Simulation summary

O vacancy in the vicinity of the a-InGa3Zn2O8/a-Al2O3 interface (0.3 Å into the amorphous InGa3Zn2O8 from interface 1, total charge 0, reaction: the O vacancy + H2 → 2 H on its cations) was studied in HSE (remark: one path at one site in one model; not checked against measurements), where its forward barrier height equals 1.40 eV.
Within rev-vdW-DF2//r²SCAN+rVV10, the reaction [C4H9S]* + Hf(NMe2)4 → NMe2* + [C4H9S]Hf(NMe2)3 (Hf(NMe2)4 = tetrakis(dimethylamido)hafnium) at a full inhibitor layer of butanethiol (bound by BuSH + OH* → C4H9S* + H2O; 4.1 per nm²), less one molecule per cell, on amorphous MoO3 with an OH density of 4.1 nm⁻², as a model of native Mo oxide (slab cell with a surface area of 1.46 nm²) (remark: not checked against measurements; in the adsorbed product the ligand only bridges to the surface; one patch of a glass that a learned potential made) is found to have a ΔE_rxn (separated reactants → adsorbed products) of -0.03 eV.
Within GGA-PBEsol, the migration of a substitutional Nb impurity atom into a neighboring V_Rh in metallic rhodium in Fm-3m, No. 225 (jump distance 2.69 Å, fractional displacement (0, 0.5, 0.5)) (remark: not checked against measurements) is found to have an activation barrier for the jump of 1.59 eV.
the loss of H⁺ from the neutral complex [TaCl(OH)4(H2O)] to give [TaOCl(OH)3(H2O)]⁻ in water was studied in r²SCAN-D4/SMD//B3LYP-D4 with no outer waters and a literature proton hydration energy (remark: the same calculation in ωB97M-V/SMD missed its lab check; the method's mean absolute error on like measurements is 4.0 log units), where its pKa value at 25 °C equals 4.8.
Within HSE06 on r²SCAN geometries, an extra Cu atom in hydrogenated amorphous silicon carbonitride (SiCN:H) with 39% H (charge -1, Fermi level at mid-gap, mean over cells' lowest sites) (remark: not checked against measurements; the glass is a bond-switching model) is found to have an incorporation energy relative to an isolated Cu atom of -1.23 eV.
Within r²SCAN, P at the coincidence interface of Mo(110) with Ti-terminated TiN(111) (one solute atom per 0.98 nm², matched at 14:13 surface cells, rotated by 0.8°, TiN strained by 0.2% and -2.7%) (remark: not checked against measurements; an idealized interface, with no sites tried inside the TiN) is found to have an E_seg,FS (solute, bulk Mo substitutional site to TiN fracture surface, negative if bound) of -2.25 eV.
Within HSE06 + transition-state theory with a kT/h prefactor, a Si dangling bond (backed by three Si, a centre of the Pb family) near the interface of SiO2 on Si(110) (0.7 Å into the Si from interface 2, total charge 0, reaction: Si• + H2O → Si-OH + H) (remark: one path at one site in one model; the bonds that change differ from those named; the released atom ends up bonded, not free; the products have a lower arrangement; not checked against measurements) is found to have a log10 of the ZPE-corrected reverse rate constant in s⁻¹ at 125 °C of 6.8 and a log10 of the ZPE-corrected reverse rate constant in s⁻¹ at 400 °C of 9.5.
Within one-shot HSE06 on r²SCAN+rVV10 orbitals and geometries, a free-standing (-111) film of 6 cation layers cut from monoclinic (P21/c) HfO2 (bare, doped with 1 Ce for Hf per 44 Å² cell, dopants in the second cation layer) (remark: not checked against measurements) is found to have a solution energy (taking up fluorite CeO2 and giving off monoclinic HfO2) of 0.828 eV per Ce.